## ordered ZrSe1.75S0.25 [Cm]
LDA results
remark: doubtful: it includes the strain energy of another functional's geometry
energy of mixing ΔE_mix (reference states: ZrS2 and ZrSe2, both in space group P63mc): 0.953 meV per atom